Within HISS, F on O's site in amorphous In-Ga-Zn oxide (In:Ga:Zn = 2:1:2) (at an O site originally bonded to Ga at 1.78 Å, Ga at 1.91 Å, In at 2.15 Å, Fermi level at the conduction band minimum, against ½F2 and ½O2) (remark: a learned potential made the glass; not checked against measurements; one site in one model) is found to have an energy of formation for charge state +1 of -0.86 eV and an energy of formation for charge state -1 of 1.02 eV. Within r2SCAN+SOC + a Boltzmann size-effect model, CrB-type YSi [Cmcm] (averaged over orientations, single crystal with fully diffuse surfaces) (remark: not checked against measurements; its bulk resistivity comes from a calculation that missed its lab check) is found to have a thin-film resistivity at 295 K and 5 nm thickness of 78.5 uOhm cm, a thin-film resistivity at 295 K and 10 nm thickness of 60.0 uOhm cm, a thin-film resistivity at 295 K and 20 nm thickness of 50.3 uOhm cm and a thin-film resistivity at 295 K and 50 nm thickness of 44.7 uOhm cm. Within ωB97M-V//ωB97X-D3(BJ), gaseous Nb(OH)2⁻ (anion of: dihydroxoniobium) is found to have a multiplicity of the most stable spin state of 3. TaF5 on fluorinated α-Al2O3(0001), bridging F density 15.3 × 10¹⁴ cm⁻² (coverage 0.73 per nm², intact) was studied in rev-vdW-DF2//r2SCAN+rVV10 (remark: not checked against measurements; counts from the monomer, though the vapour can be largely dimers), where its ΔE_ads (negative means binding) equals -0.20 eV. A molybdenum interstitial defect in AlN (in the lowest form on its migration path) was studied in r2SCAN (remark: the supercell may bias an open shell's anisotropy; not checked against measurements), where its lowest eigenvalue of the elastic dipole tensor in charge state +2, with the Fermi level at the VBM (positive for lattice expansion) equals 11.9 eV, its middle of the three eigenvalues of the elastic dipole P, charge state q = +2, Fermi level pinned at the VBM, P > 0 for expansion equals 21.2 eV and its P1 in the +2 charge state for EF = Ev (elastic dipole principal values ordered P1 ≥ P2 ≥ P3, positive for dilatation of the crystal) equals 28.3 eV. A tungsten interstitial defect in h-BN [P6_3/mmc] (with the pure elements as reservoirs) was studied in HSE06 (remark: a lower state may be missing; a hybrid suits this metal reservoir poorly; not checked against measurements), where its defect formation energy E^f for a mid-gap Fermi level equals 6.47 eV, its ground-state defect charge for EF − EV = Eg/2 equals 1 e, its formation energy at the VBM for charge state +3 equals 2.51 eV, its formation energy at the VBM for charge state +2 equals 2.53 eV, its formation energy at the VBM for charge state +1 equals 3.71 eV and its formation energy at the VBM for charge state 0 equals 6.50 eV. Within HSE06, interstitial N in alpha-quartz SiO2 [P3221] (charge 0, spin 1/2, about C1 symmetry, nucleus: O with 2 Si at 1.60 to 1.61 Å, 2.65 Å from the atom with the most spin) is found to have an isotropic hyperfine parameter a for ¹⁷O of -6.11 MHz, an anisotropic part b of the ¹⁷O hyperfine interaction (A∥ = a_iso + 2b) of -1.65 MHz, a ¹⁷O quadrupole coupling constant of -5.70 MHz, an EFG asymmetry parameter η of 0.12, a Voronoi spin population of the atom of 0.008 electrons and a l = 0 projected spin population in the atom's PAW sphere of 0.001 electrons. Cl replacing Al at the Σ9 (221) symmetric tilt boundary about [1-10] in CsCl-type RuAl (on the most open Al site of the GB, 1 solute/0.80 nm²) was studied in r2SCAN (remark: not checked against measurements), where its impurity segregation energy with respect to a substitutional lattice site in bulk RuAl (negative if bound) equals -1.19 eV. IrBaGe3 [I4mm] (r2SCAN structure) was studied in r2SCAN+SOC + Boltzmann transport with a constant relaxation time (remark: the same calculation in r2SCAN missed its lab check on Hall coefficients for a constant mean free path; the mean Hall coefficient's sign depends on the scattering that is assumed), where its ordinary Hall coefficient R0 at 295 K in a weak field parallel to a (negative for electron-like carriers) equals 2.58 ×10⁻¹⁰ m³/C, its low-field ordinary Hall coefficient RH at 295 K for B ∥ c equals 5.51 ×10⁻¹⁰ m³/C and its ordinary RH at 295 K (low-field limit, directional average, negative if electron-like) equals 3.56 ×10⁻¹⁰ m³/C. Within r2SCAN, the 12 O atoms (those within 4 Å of the defect) at an O vacancy (charge +2; the missing O was bonded to 1 In and 2 Ga; nearest metals Ga at 2.0 Å, Ga at 2.1 Å, In at 2.2 Å, Ga at 3.2 Å and In at 3.2 Å) in amorphous In-Ga oxide (In:Ga = 3:1) (remark: not checked against measurements; a learned potential made the glass; without the cell's charged background, about 0.2 eV higher per unit of positive charge) is found to have an initial-state ⟨EB(defect) − EB(no defect)⟩ for the O 1s level of the same atoms of 0.15 eV. the gas-phase ion-pair formation e⁻ + Mg(NMe2) → Mg⁺ + NMe2⁻ + e⁻ was studied in PBE0-D3(BJ)//ωB97X-D3(BJ) (remark: not checked against measurements), where its 0 K thermochemical threshold energy equals 8.41 eV. Within r2SCAN with HSE06 band edges, substitutional cerium in cubic diamond (C) (remark: not converged with the cell's size; such peaks were too low in GaN; not checked against measurements) is found to have an emission maximum assuming radiative electron capture by a center of charge +1 of 3.26 eV.